Relaxed structures from a DFT study of these cases:
- an O vacancy with added H near the interface of amorphous La2O3 on amorphous SiO2
- an O vacancy near the interface of amorphous La2O3 on amorphous SiO2

They can include metastable forms and reference structures, such as a clean host or a free molecule. Learned potentials proposed many of the starting structures, and made any amorphous part.

A periodic cell (HLa36O123Si35, charge +1), relaxed in HSE06:
195
Lattice="11 0 0 0 11 0 0 0 26.0342" pbc="T T T"
La 4.93 10.511 0.006
Si 1.38 3.87 0.074
O 0.946 8.208 0.273
O 5.647 8.155 0.258
La 1.334 0.839 0.467
O 7.418 10.79 0.543
La 8.75 3.007 0.821
O 9.963 0.428 0.857
O 0.139 3.228 0.894
O 2.749 3.345 0.851
La 10.361 6.465 0.873
O 3.047 10.439 1.061
La 2.849 7.219 1.372
O 6.1 3.431 1.55
O 8.885 4.911 2.282
O 5.42 10.776 2.386
O 9.351 8.128 2.474
La 7.21 9.098 2.541
O 1.009 6.269 2.572
La 6.525 5.482 2.762
O 8.531 2.026 2.933
O 4.157 5.831 2.928
O 1.254 0.788 2.951
La 10.067 0.044 3.314
La 2.688 4.095 3.261
O 3.016 8.428 3.339
La 6.255 1.777 3.361
La 3.254 10.665 3.404
O 6.367 7.569 4.085
O 3.772 2.301 4.203
La 10.895 7.4 4.24
La 9.498 3.85 4.327
O 6.813 4.162 4.492
O 7.937 10.178 4.479
O 0.922 3.889 4.79
O 0.008 9.585 4.887
La 4 7.204 4.966
O 10.25 1.626 5.072
La 1.507 1.699 5.491
O 6.396 1.6 5.636
O 3.555 5 5.627
O 9.694 5.829 5.67
O 2.92 10.709 5.94
O 1.676 7.343 6.001
La 7.409 8.45 6.139
La 5.298 3.547 6.203
La 8.421 0.896 6.348
La 1.461 5.156 6.78
La 1.206 9.484 6.885
O 5.248 8.121 6.97
O 1.622 2.722 7.589
O 8.71 3 7.583
O 7.314 10.29 7.623
La 4.794 10.421 7.806
O 10.522 0.159 7.883
La 8.765 5.557 7.888
O 8.751 7.861 7.983
O 6.187 4.888 8.098
O 5.036 1.924 8.287
O 10.91 5.116 8.602
O 2.746 9.547 8.562
La 10.614 2.516 8.933
O 2.905 5.294 8.862
La 4.781 6.733 9.041
La 9.227 9.806 9.216
La 3.196 2.83 9.323
La 7.026 2.863 9.269
O 5.088 9.25 9.948
O 8.884 1.341 10.083
O 8.416 4.551 10.161
La 1.165 5.798 10.455
O 1.143 3.463 10.627
O 0.138 8.783 10.596
La 2.46 9.607 10.739
O 2.679 1.044 10.873
O 6.075 6.626 11.122
O 3.111 7.172 11.11
O 4.142 3.74 11.499
O 8.419 9.807 11.482
O 6.476 2.299 11.621
La 6.336 8.816 11.693
La 8.025 5.337 12.147
La 8.572 1.156 12.256
Si 5.367 3.163 12.402
La 1.992 2.469 12.48
H 5.013 10.87 12.504
O 10.619 6.223 12.627
La 10.228 8.735 12.705
La 4.212 6.079 12.765
O 0.017 1.437 13.027
O 5.979 4.455 13.135
O 1.89 4.987 13.086
O 1.52 9.63 13.098
O 8.832 3.359 13.268
O 8.124 7.581 13.369
O 4.585 2.149 13.48
Si 4.802 0.577 13.797
Si 0.559 5.584 13.789
O 5.622 7.78 13.874
O 9.559 10.661 14.063
O 3.408 0.068 14.387
Si 10.638 0.776 14.47
Si 2.062 10.139 14.506
O 6.158 0.344 14.642
Si 7.073 7.746 14.601
Si 9.466 3.484 14.737
O 10.761 4.479 14.676
O 0.99 6.793 14.847
O 0.958 0.126 15.206
O 9.968 2.035 15.303
O 3.535 6.294 15.386
O 2.522 8.851 15.38
O 7.342 9.133 15.416
O 8.304 4.11 15.699
O 7.337 6.569 15.686
Si 2.242 7.306 15.727
Si 6.744 10.519 15.944
O 5.657 4.695 16.187
Si 7.241 5.121 16.379
Si 4.248 5.366 16.584
O 7.85 0.401 16.714
O 3.124 4.264 16.948
O 5.473 10.286 16.906
O 2.101 7.262 17.337
O 0.983 2.87 17.755
O 4.502 6.383 17.813
O 7.615 5.168 17.967
Si 8.302 1.164 18.067
O 9.906 1.337 18.165
O 7.59 2.609 18.203
Si 2.397 3.513 18.185
Si 3.358 7.397 18.374
Si 5.19 9.873 18.44
O 3.93 8.884 18.457
O 3.422 2.356 18.633
Si 10.771 2.558 18.79
O 9.786 3.845 18.918
Si 8.167 3.961 18.902
O 6.534 9.159 19.038
O 4.816 0.197 19.284
O 7.835 0.361 19.372
O 1.996 4.535 19.382
Si 3.764 1.294 19.8
O 2.918 6.925 19.824
Si 7.613 9.909 19.999
O 9.07 9.224 20.191
O 2.421 0.537 20.278
O 0.382 2.194 20.251
O 7.666 4.094 20.431
Si 2.539 5.53 20.531
O 4.408 2.157 21.01
Si 1.107 1.015 21.108
O 3.859 4.81 21.101
O 0.367 8.235 21.147
O 0.036 10.822 21.193
Si 10.271 9.412 21.29
O 6.85 10.089 21.398
O 1.515 5.962 21.716
Si 4.415 3.521 21.872
Si 7.476 3.852 22.011
Si 1.369 7.521 22.204
O 2.89 8.134 22.203
O 5.896 3.858 22.369
O 1.666 1.537 22.535
O 8.055 2.421 22.528
O 9.543 9.349 22.716
O 8.129 5.054 22.852
Si 6.343 10.094 22.894
O 4.782 9.725 23.101
O 3.534 3.317 23.216
Si 3.885 8.406 23.427
O 6.445 0.559 23.564
O 0.839 7.814 23.698
Si 2.49 2.17 23.783
O 4.913 7.227 23.799
O 7.192 9.033 23.763
Si 7.588 1.683 23.907
Si 8.775 8.707 23.952
O 9.003 7.135 24.113
Si 8.28 5.694 24.327
O 8.84 0.911 24.603
O 1.395 2.959 24.697
O 0.972 10.376 24.731
O 3.403 1.314 24.802
O 3.04 8.709 24.787
Si 1.341 8.857 24.897
O 6.976 2.697 24.972
O 6.832 5.985 25.036
Si 5.492 6.883 25.3
O 9.251 9.359 25.341
O 9.158 4.895 25.373
La 4.874 3.586 25.708
Si 8.86 10.849 25.879
O 1.361 5.443 25.951
O 4.491 5.841 26.01

A periodic cell (HLa36O123Si35, net moment 1 μB), relaxed in HSE06:
195
Lattice="11 0 0 0 11 0 0 0 26.0342" pbc="T T T"
Si 1.385 3.881 0.079
La 4.953 10.466 0.066
O 5.684 8.119 0.275
O 1 8.207 0.318
La 1.354 0.861 0.476
O 7.436 10.78 0.579
O 9.993 0.412 0.83
La 8.765 3.009 0.786
O 2.751 3.34 0.844
O 0.147 3.237 0.897
La 10.366 6.483 0.897
O 3.074 10.507 1.098
La 2.857 7.098 1.412
O 6.101 3.349 1.53
O 8.869 4.94 2.227
O 5.432 10.667 2.428
O 9.441 8.217 2.502
O 0.968 6.236 2.592
La 7.228 9.033 2.558
La 6.513 5.406 2.739
O 1.271 0.815 2.941
O 8.593 2.021 2.852
O 4.146 5.741 2.931
La 10.075 0.004 3.285
La 2.74 3.906 3.321
La 6.324 1.683 3.365
O 3.028 8.378 3.351
La 3.229 10.657 3.447
O 3.934 2.151 4.09
O 6.4 7.497 4.078
La 9.56 3.835 4.262
La 10.985 7.464 4.251
O 6.892 4.096 4.443
O 7.968 10.172 4.46
O 0.959 3.704 4.8
O 0.217 9.691 4.896
O 10.164 1.586 5.035
La 4.016 7.13 4.969
La 1.344 1.539 5.648
O 3.54 4.902 5.579
O 9.913 5.759 5.632
O 6.455 1.56 5.65
O 1.729 7.299 5.969
O 2.934 10.718 6.14
La 5.348 3.519 6.176
La 7.375 8.484 6.157
La 8.46 0.9 6.409
La 1.413 5.1 6.736
O 5.232 8.199 6.927
La 1.255 9.364 6.992
O 1.597 2.732 7.618
O 8.848 2.99 7.567
O 7.267 10.299 7.649
La 8.786 5.565 7.818
O 8.87 7.918 7.849
La 4.811 10.482 7.831
O 10.624 0.162 7.86
O 6.399 4.776 7.87
O 5.032 1.971 8.264
O 10.912 5.111 8.586
O 2.847 9.032 8.602
O 2.854 5.37 8.848
La 10.645 2.542 9.027
La 4.486 7.085 9.123
La 7.064 2.92 9.187
La 9.235 9.822 9.229
La 3.216 2.954 9.305
O 5.071 9.386 9.986
O 8.86 1.331 10.064
O 8.436 4.661 10.092
La 1.096 5.838 10.448
O 0.091 8.855 10.544
O 1.169 3.528 10.643
O 2.618 1.077 10.722
La 2.395 9.671 10.761
O 5.915 6.705 11.141
O 3.006 7.266 11.112
O 6.579 2.692 11.516
O 4.086 3.814 11.497
O 8.407 9.803 11.463
La 6.253 8.948 11.805
La 7.876 5.331 12.085
La 8.444 1.176 12.238
H 5.994 0.299 12.34
Si 5.339 3.25 12.374
La 2.05 2.466 12.471
O 10.631 6.275 12.61
La 10.166 8.755 12.694
La 4.157 6.144 12.78
O 0.023 1.497 12.958
O 1.449 9.618 13.048
O 1.862 4.983 13.14
O 8.793 3.409 13.248
O 5.85 4.518 13.227
O 4.644 2.051 13.265
O 8.093 7.558 13.367
Si 4.889 0.426 13.533
Si 0.533 5.628 13.797
O 5.605 7.719 13.946
O 9.54 10.725 14.002
O 3.355 0.166 14.151
Si 10.637 0.832 14.391
Si 2.069 10.196 14.403
Si 7.069 7.723 14.622
O 6.032 0.332 14.715
Si 9.429 3.527 14.714
O 10.682 4.575 14.699
O 0.979 6.855 14.842
O 0.954 0.166 15.123
O 9.974 2.08 15.25
O 2.549 8.921 15.305
O 3.506 6.346 15.412
O 7.338 9.137 15.392
O 8.253 4.083 15.71
O 7.379 6.579 15.734
Si 2.232 7.393 15.704
Si 6.685 10.5 15.937
O 5.629 4.752 16.23
Si 7.227 5.125 16.397
Si 4.219 5.426 16.605
O 7.808 0.395 16.689
O 3.099 4.321 16.984
O 5.486 10.181 16.971
O 2.075 7.395 17.317
O 0.98 2.877 17.748
O 4.451 6.445 17.84
Si 8.293 1.144 18.026
O 7.603 5.15 17.988
O 9.9 1.335 18.108
O 7.575 2.582 18.21
Si 2.391 3.515 18.191
Si 3.298 7.451 18.394
Si 5.194 9.857 18.512
O 3.426 2.35 18.601
O 3.898 8.916 18.59
Si 10.759 2.541 18.763
O 9.773 3.822 18.921
Si 8.152 3.933 18.904
O 6.512 9.13 19.155
O 4.855 0.225 19.306
O 7.877 0.319 19.335
O 1.987 4.479 19.438
Si 3.784 1.318 19.789
O 2.792 6.923 19.805
Si 7.633 9.911 20.035
O 0.362 2.157 20.225
O 9.076 9.198 20.24
O 2.448 0.557 20.283
O 7.651 4.057 20.435
Si 2.515 5.525 20.546
O 4.412 2.213 20.985
Si 1.117 1.012 21.096
O 3.883 4.872 21.097
O 0.358 8.2 21.206
O 0.08 10.791 21.179
Si 10.287 9.401 21.322
O 6.916 10.2 21.442
O 1.509 5.928 21.759
Si 4.413 3.565 21.864
Si 7.469 3.819 22.015
O 2.897 8.087 22.228
Si 1.371 7.486 22.252
O 5.892 3.871 22.389
O 1.647 1.554 22.527
O 8.018 2.367 22.513
O 8.162 5.001 22.848
O 9.573 9.402 22.757
Si 6.345 10.104 22.91
O 4.792 9.693 23.05
O 3.505 3.352 23.186
Si 3.904 8.386 23.436
O 6.399 0.548 23.637
Si 2.477 2.197 23.769
O 4.932 7.21 23.818
O 0.867 7.793 23.751
O 7.199 9.031 23.759
Si 7.577 1.657 23.915
Si 8.782 8.706 23.949
O 9.017 7.131 24.021
Si 8.323 5.688 24.301
O 8.824 0.864 24.594
O 1.386 2.987 24.688
O 3.402 1.348 24.78
O 3.08 8.717 24.802
O 0.997 10.362 24.754
Si 1.38 8.849 24.938
O 7.009 2.712 24.96
O 6.885 5.989 25.023
O 9.221 4.919 25.347
Si 5.53 6.854 25.309
O 9.234 9.315 25.368
La 4.875 3.526 25.706
Si 8.867 10.823 25.89
O 1.378 5.456 25.967
O 4.548 5.794 26.017

A periodic cell (HLa36O123Si35, net moment 1 μB), relaxed in HSE06:
195
Lattice="11 0 0 0 11 0 0 0 26.0342" pbc="T T T"
Si 1.387 3.884 0.081
La 4.954 10.464 0.072
O 5.691 8.118 0.277
O 1.009 8.21 0.319
La 1.358 0.864 0.478
O 7.439 10.785 0.586
O 9.996 0.417 0.83
La 8.77 3.012 0.789
O 2.754 3.342 0.844
O 0.15 3.24 0.902
La 10.369 6.488 0.898
O 3.075 10.507 1.1
La 2.86 7.094 1.413
O 6.104 3.346 1.532
O 8.87 4.942 2.227
O 5.433 10.661 2.43
O 9.451 8.224 2.503
O 0.968 6.238 2.593
La 7.234 9.031 2.556
La 6.515 5.402 2.74
O 1.275 0.82 2.942
O 8.596 2.022 2.854
O 4.148 5.736 2.931
La 10.08 0.004 3.284
La 2.742 3.898 3.323
La 6.327 1.679 3.365
O 3.031 8.376 3.352
La 3.228 10.656 3.451
O 3.945 2.15 4.084
O 6.409 7.492 4.072
La 9.563 3.837 4.263
La 10.994 7.47 4.253
O 6.899 4.093 4.447
O 7.975 10.17 4.458
O 0.961 3.701 4.804
O 0.232 9.697 4.895
O 10.164 1.586 5.032
La 4.024 7.127 4.966
O 3.545 4.898 5.577
O 9.91 5.766 5.629
La 1.336 1.532 5.658
O 6.449 1.551 5.652
O 1.739 7.298 5.969
O 2.941 10.716 6.134
La 5.352 3.517 6.175
La 7.393 8.477 6.151
La 8.461 0.904 6.406
La 1.42 5.099 6.736
O 5.246 8.191 6.913
La 1.273 9.361 6.996
O 1.594 2.735 7.619
O 8.846 2.998 7.558
O 7.288 10.292 7.638
O 10.642 0.166 7.848
La 8.789 5.566 7.817
O 8.888 7.917 7.85
La 4.83 10.48 7.814
O 6.394 4.784 7.875
O 5.034 1.971 8.259
O 10.914 5.117 8.584
O 2.869 9.036 8.601
O 2.858 5.37 8.838
La 10.642 2.555 9.026
La 4.505 7.077 9.107
La 7.064 2.918 9.183
La 9.261 9.826 9.217
La 3.216 2.946 9.303
O 5.119 9.374 9.943
O 8.864 1.329 10.049
O 8.438 4.648 10.096
La 1.109 5.852 10.441
O 1.163 3.538 10.641
O 0.12 8.85 10.552
O 2.614 1.083 10.729
La 2.43 9.672 10.771
O 5.943 6.701 11.14
O 3.028 7.256 11.104
O 8.436 9.806 11.447
O 6.551 2.615 11.501
O 4.09 3.813 11.481
La 6.285 8.947 11.774
La 7.898 5.343 12.085
La 8.442 1.17 12.23
Si 5.337 3.231 12.351
La 2.029 2.482 12.468
O 10.635 6.282 12.604
H 4.508 10.28 12.584
La 10.19 8.771 12.694
La 4.178 6.147 12.773
O 0.022 1.503 12.988
O 1.868 4.994 13.136
O 1.471 9.679 13.063
O 4.614 2.044 13.248
O 8.784 3.405 13.243
O 5.868 4.494 13.198
O 8.11 7.567 13.366
Si 4.822 0.446 13.611
Si 0.534 5.632 13.792
O 5.617 7.742 13.93
O 9.518 10.732 13.999
O 3.324 0.232 14.298
Si 10.612 0.833 14.412
Si 2.051 10.226 14.451
Si 7.079 7.736 14.613
Si 9.42 3.53 14.709
O 10.68 4.571 14.683
O 5.967 0.309 14.766
O 0.973 6.857 14.841
O 0.9 0.149 15.173
O 9.948 2.086 15.263
O 2.536 8.927 15.317
O 3.503 6.354 15.413
O 7.351 9.145 15.39
O 8.246 4.099 15.7
O 7.37 6.589 15.73
Si 2.225 7.397 15.706
Si 6.683 10.486 15.96
O 5.623 4.761 16.225
Si 7.221 5.136 16.394
Si 4.213 5.433 16.607
O 7.805 0.408 16.675
O 3.095 4.326 16.989
O 5.517 10.134 17.016
O 2.067 7.392 17.32
O 0.981 2.871 17.752
O 4.445 6.45 17.843
Si 8.291 1.144 18.02
O 7.598 5.151 17.985
O 9.896 1.333 18.112
O 7.573 2.581 18.214
Si 2.392 3.511 18.194
Si 3.287 7.449 18.401
O 3.432 2.347 18.598
O 3.883 8.912 18.616
Si 5.191 9.838 18.554
Si 10.757 2.541 18.764
O 9.771 3.825 18.914
Si 8.151 3.934 18.902
O 6.49 9.106 19.228
O 4.852 0.22 19.323
O 7.864 0.297 19.309
O 1.986 4.464 19.449
Si 3.782 1.319 19.793
O 2.773 6.913 19.805
Si 7.634 9.912 20.055
O 0.351 2.159 20.229
O 2.442 0.565 20.283
O 9.078 9.199 20.254
O 7.654 4.058 20.436
Si 2.508 5.518 20.552
O 4.408 2.218 20.988
Si 1.113 1.017 21.1
O 3.882 4.877 21.103
O 0.362 8.2 21.211
O 0.08 10.793 21.188
Si 10.291 9.402 21.332
O 6.951 10.253 21.468
O 1.504 5.923 21.767
Si 4.412 3.569 21.867
Si 7.47 3.818 22.015
O 2.902 8.079 22.226
Si 1.374 7.484 22.255
O 5.893 3.875 22.388
O 1.645 1.562 22.529
O 8.01 2.363 22.514
O 9.581 9.4 22.768
O 8.166 4.998 22.85
Si 6.349 10.117 22.921
O 4.798 9.692 23.029
O 3.507 3.354 23.191
Si 3.911 8.389 23.43
O 6.387 0.553 23.666
Si 2.477 2.201 23.772
O 4.939 7.215 23.819
O 0.874 7.793 23.755
O 7.2 9.038 23.764
Si 7.574 1.66 23.922
O 9.014 7.132 24.026
Si 8.782 8.708 23.957
Si 8.324 5.686 24.303
O 8.822 0.863 24.595
O 1.385 2.991 24.691
O 3.4 1.35 24.783
O 3.088 8.727 24.796
O 0.998 10.364 24.755
Si 1.387 8.854 24.938
O 7.018 2.724 24.963
O 6.885 5.985 25.024
Si 5.533 6.854 25.31
O 9.226 4.921 25.35
O 9.233 9.315 25.377
La 4.878 3.527 25.708
Si 8.868 10.826 25.894
O 1.38 5.458 25.969
O 4.548 5.796 26.015

A periodic cell (HLa36O123Si35, charge -1), relaxed in HSE06:
195
Lattice="11 0 0 0 11 0 0 0 26.0342" pbc="T T T"
Si 1.376 3.884 0.081
La 4.929 10.468 0.083
O 5.671 8.122 0.271
O 1.004 8.213 0.319
La 1.329 0.865 0.502
O 7.419 10.774 0.578
O 9.981 0.397 0.842
La 8.751 3.025 0.793
O 2.736 3.337 0.849
O 0.137 3.226 0.885
La 10.351 6.508 0.926
O 3.052 10.523 1.107
La 2.848 7.073 1.427
O 6.106 3.339 1.526
O 8.851 4.947 2.227
O 5.413 10.643 2.42
O 9.428 8.232 2.507
O 0.94 6.251 2.606
La 7.192 9.013 2.558
O 8.584 2.023 2.829
La 6.496 5.388 2.762
O 4.125 5.712 2.913
O 1.232 0.795 2.954
O 3.049 8.369 3.344
La 10.027 10.977 3.302
La 6.315 1.656 3.367
La 2.727 3.857 3.35
La 3.207 10.659 3.472
O 3.951 2.099 4.016
O 6.384 7.469 4.066
La 9.53 3.822 4.276
La 10.955 7.453 4.291
O 7.917 10.166 4.442
O 6.895 4.084 4.463
O 0.928 3.65 4.81
O 0.166 9.681 4.93
O 10.072 1.568 5.046
La 3.999 7.11 4.97
O 3.542 4.851 5.536
O 6.417 1.552 5.633
O 9.842 5.763 5.614
La 1.24 1.46 5.693
O 1.714 7.268 5.97
O 2.873 10.685 6.12
La 5.359 3.519 6.217
La 7.382 8.463 6.155
La 8.396 0.908 6.46
La 1.43 5.042 6.746
O 5.229 8.16 6.881
La 1.232 9.315 7.051
O 1.561 2.678 7.609
O 8.757 3.001 7.59
O 7.249 10.252 7.634
O 10.595 0.189 7.838
La 8.766 5.567 7.838
O 8.899 7.918 7.847
La 4.789 10.411 7.84
O 6.335 4.844 7.911
O 5.071 1.969 8.255
O 10.883 5.04 8.551
O 2.861 9.042 8.572
O 2.867 5.241 8.72
La 10.618 2.528 9.029
La 4.51 6.952 9.089
La 3.202 2.874 9.295
La 7.028 2.961 9.265
La 9.239 9.822 9.255
O 5.096 9.329 9.925
O 8.828 1.365 10.077
O 8.405 4.71 10.122
La 1.064 5.763 10.449
O 0.058 8.853 10.518
O 1.161 3.461 10.629
O 2.642 1.021 10.736
La 2.538 9.573 10.832
O 2.915 7.063 10.889
O 5.888 6.701 11.121
O 4.097 3.768 11.424
O 8.402 9.877 11.481
O 6.579 2.66 11.591
La 6.223 8.949 11.811
La 7.836 5.378 12.131
La 8.465 1.206 12.274
Si 5.314 3.278 12.389
La 2.096 2.416 12.468
H 3.974 8.725 12.474
O 10.667 6.291 12.598
La 10.19 8.788 12.675
La 4.125 6.288 12.752
O 10.994 1.564 12.95
O 1.88 4.983 13.131
O 1.407 9.675 13.05
O 5.806 4.587 13.187
O 4.631 2.127 13.335
O 8.784 3.458 13.279
O 8.183 7.57 13.399
Si 4.962 0.466 13.517
Si 0.561 5.643 13.788
O 5.712 7.621 13.997
O 9.575 10.76 14.025
O 3.406 0.152 14.108
Si 10.663 0.881 14.391
Si 2.102 10.236 14.377
Si 9.45 3.57 14.73
O 10.706 4.609 14.709
Si 7.158 7.753 14.651
O 6.046 0.518 14.814
O 1.006 6.874 14.834
O 1.014 0.259 15.094
O 9.992 2.12 15.265
O 2.522 8.97 15.324
O 7.352 9.227 15.33
O 3.523 6.402 15.422
O 8.296 4.143 15.746
Si 2.241 7.436 15.704
O 7.518 6.676 15.828
Si 6.709 10.573 15.931
O 5.694 4.859 16.227
Si 7.292 5.205 16.43
Si 4.263 5.49 16.594
O 7.862 0.391 16.735
O 3.167 4.358 16.984
O 5.525 10.186 16.97
O 2.088 7.43 17.325
O 1.015 2.926 17.743
O 4.476 6.497 17.845
Si 8.34 1.167 18.048
O 7.637 5.185 18.031
O 9.947 1.363 18.128
O 7.622 2.607 18.217
Si 2.435 3.554 18.175
Si 3.316 7.492 18.394
Si 5.221 9.886 18.505
O 3.448 2.372 18.592
O 3.915 8.957 18.603
Si 10.804 2.579 18.766
O 9.812 3.854 18.94
Si 8.19 3.955 18.919
O 6.536 9.167 19.165
O 4.888 0.26 19.299
O 7.923 0.363 19.373
O 2.033 4.512 19.429
Si 3.807 1.342 19.779
O 2.818 6.958 19.809
Si 7.652 9.948 20.046
O 0.412 2.191 20.226
O 2.478 0.572 20.279
O 9.088 9.219 20.253
O 7.681 4.058 20.45
Si 2.542 5.558 20.543
O 4.423 2.244 20.978
Si 1.147 1.03 21.091
O 3.902 4.905 21.116
O 0.366 8.223 21.21
O 0.099 10.816 21.169
Si 10.301 9.43 21.328
O 6.928 10.234 21.451
O 1.52 5.95 21.749
Si 4.425 3.586 21.869
Si 7.485 3.821 22.025
O 2.901 8.11 22.226
Si 1.378 7.505 22.252
O 5.907 3.883 22.39
O 1.669 1.557 22.529
O 8.027 2.367 22.523
O 9.591 9.437 22.765
O 8.18 5.001 22.856
Si 6.348 10.123 22.914
O 4.796 9.707 23.041
O 3.515 3.361 23.187
Si 3.908 8.404 23.435
O 6.393 0.562 23.648
O 7.206 9.045 23.75
Si 2.486 2.208 23.776
O 4.931 7.224 23.81
O 0.876 7.802 23.753
Si 7.576 1.665 23.926
Si 8.789 8.722 23.942
O 9.025 7.147 23.984
Si 8.334 5.709 24.3
O 8.817 0.865 24.606
O 1.39 3.003 24.681
O 3.41 1.361 24.788
O 3.084 8.737 24.8
O 0.993 10.371 24.757
Si 1.383 8.861 24.944
O 7.009 2.73 24.959
O 6.895 6.02 25.012
Si 5.527 6.859 25.302
O 9.228 4.952 25.355
O 9.227 9.313 25.371
La 4.864 3.517 25.728
Si 8.854 10.82 25.902
O 1.366 5.458 25.981
O 4.548 5.79 25.997

A periodic cell (HLa36O123Si35, charge -1), relaxed in HSE06:
195
Lattice="11 0 0 0 11 0 0 0 26.0342" pbc="T T T"
Si 1.363 3.881 0.074
La 4.906 10.457 0.101
O 5.664 8.114 0.265
O 1 8.195 0.323
La 1.322 0.869 0.486
O 7.404 10.787 0.59
O 9.967 0.395 0.838
La 8.726 3.02 0.795
O 0.112 3.239 0.868
O 2.717 3.332 0.856
La 10.339 6.479 0.911
O 3.028 10.518 1.111
La 2.835 7.047 1.432
O 6.111 3.324 1.537
O 8.834 4.945 2.231
O 5.395 10.633 2.442
O 9.427 8.191 2.499
La 7.209 9.013 2.542
O 0.932 6.208 2.6
O 8.591 2.044 2.844
La 6.489 5.374 2.774
O 1.256 0.879 2.937
O 4.112 5.687 2.934
La 10.053 0.026 3.302
O 3.009 8.354 3.349
La 6.334 1.613 3.402
La 2.707 3.823 3.374
La 3.156 10.663 3.495
O 4.035 2.165 4.06
O 6.379 7.484 4.062
La 9.529 3.84 4.295
La 10.989 7.472 4.251
O 7.927 10.196 4.413
O 6.924 4.121 4.511
O 0.254 9.703 4.835
O 0.938 3.648 4.883
O 10.076 1.588 5.047
La 4.007 7.109 4.965
O 3.541 4.856 5.585
O 9.903 5.783 5.635
O 6.446 1.563 5.686
La 1.188 1.497 5.843
O 1.746 7.279 5.966
O 2.897 10.739 6.049
La 7.357 8.527 6.141
La 5.35 3.517 6.199
La 8.459 0.949 6.518
La 1.427 5.096 6.769
O 5.21 8.184 6.896
La 1.265 9.34 6.991
O 8.787 3.1 7.522
O 7.274 10.286 7.648
O 10.625 0.071 7.681
O 1.458 2.774 7.742
La 8.785 5.608 7.807
O 8.858 7.93 7.819
La 4.787 10.462 7.835
O 6.295 4.92 8.011
O 4.998 2.008 8.258
O 10.923 5.248 8.605
O 2.798 9.462 8.618
O 2.9 5.387 8.824
La 4.744 6.869 9.14
La 10.544 2.838 9.225
La 7.022 2.937 9.19
La 9.306 9.8 9.206
La 3.163 2.948 9.357
O 5.147 9.212 9.901
O 8.845 1.33 9.967
O 8.598 4.534 10.073
La 1.172 5.996 10.464
O 0.183 8.719 10.522
O 1.18 3.643 10.714
O 2.613 1.125 10.781
La 2.544 9.707 10.838
O 6.034 6.572 11.134
O 3.127 7.246 11.099
O 8.512 9.755 11.405
O 6.654 2.81 11.493
O 4.129 3.825 11.489
La 6.284 9.014 11.798
H 6.378 0.272 12.094
La 7.885 5.274 12.067
La 8.436 1.144 12.193
Si 5.364 3.214 12.374
La 2.116 2.493 12.557
O 10.726 6.272 12.615
La 10.211 8.738 12.678
La 4.222 6.123 12.808
O 0.115 1.513 13.028
O 4.684 1.942 13.136
O 1.446 9.638 13.075
O 8.821 3.389 13.245
O 1.95 4.992 13.238
O 5.85 4.458 13.287
Si 4.761 0.249 13.412
O 8.16 7.516 13.374
Si 0.586 5.623 13.829
O 5.664 7.682 13.925
O 9.513 10.755 13.943
O 3.239 0.299 14.245
Si 10.619 0.825 14.409
Si 2.033 10.231 14.446
O 5.951 0.255 14.632
Si 7.122 7.714 14.607
Si 9.446 3.52 14.711
O 10.705 4.563 14.7
O 0.988 6.856 14.885
O 0.848 0.079 15.209
O 9.96 2.075 15.273
O 2.562 8.941 15.317
O 3.535 6.38 15.439
O 7.367 9.139 15.364
O 8.268 4.096 15.702
Si 2.249 7.418 15.718
O 7.406 6.593 15.756
Si 6.65 10.496 15.857
O 5.643 4.77 16.25
Si 7.246 5.134 16.396
O 7.759 0.428 16.615
Si 4.233 5.443 16.621
O 3.106 4.337 16.988
O 5.505 10.139 16.953
O 2.083 7.407 17.334
O 0.985 2.87 17.729
O 4.456 6.444 17.874
Si 8.277 1.139 17.958
O 7.622 5.149 17.991
O 9.887 1.325 18.063
O 7.572 2.58 18.189
Si 2.386 3.524 18.182
Si 3.301 7.456 18.411
Si 5.201 9.852 18.493
O 3.422 2.365 18.607
O 3.898 8.921 18.609
Si 10.757 2.517 18.729
O 9.78 3.802 18.907
Si 8.16 3.919 18.891
O 6.496 9.119 19.179
O 4.862 0.236 19.269
O 7.874 0.296 19.262
O 1.964 4.485 19.428
Si 3.792 1.317 19.774
O 2.783 6.924 19.818
Si 7.626 9.923 20.022
O 0.36 2.125 20.191
O 9.065 9.207 20.25
O 2.463 0.549 20.277
O 7.666 4.037 20.426
Si 2.498 5.521 20.543
O 4.423 2.202 20.979
Si 1.125 1.002 21.081
O 3.861 4.854 21.09
O 0.328 8.181 21.216
O 0.097 10.774 21.176
Si 10.278 9.401 21.328
O 6.927 10.267 21.43
O 1.496 5.919 21.763
Si 4.411 3.555 21.856
Si 7.469 3.812 22.005
O 2.872 8.09 22.221
Si 1.353 7.478 22.258
O 5.891 3.883 22.362
O 1.643 1.56 22.512
O 8.003 2.358 22.515
O 8.165 4.993 22.837
O 9.572 9.425 22.766
Si 6.329 10.12 22.887
O 4.78 9.691 22.991
O 3.515 3.334 23.184
Si 3.887 8.401 23.42
O 6.371 0.549 23.642
O 7.181 9.032 23.719
Si 2.47 2.194 23.766
O 4.902 7.218 23.811
O 0.86 7.785 23.76
Si 7.549 1.658 23.919
Si 8.761 8.714 23.938
O 9.002 7.139 23.986
Si 8.31 5.697 24.285
O 8.793 0.865 24.605
O 1.383 2.998 24.675
O 3.379 1.337 24.783
O 3.07 8.751 24.785
O 0.959 10.355 24.762
O 6.978 2.723 24.95
Si 1.368 8.85 24.946
O 6.869 6.006 24.99
O 9.2 4.937 25.344
Si 5.509 6.851 25.296
O 9.185 9.31 25.37
La 4.851 3.506 25.748
Si 8.834 10.822 25.9
O 1.363 5.455 25.965
O 4.538 5.782 26.005
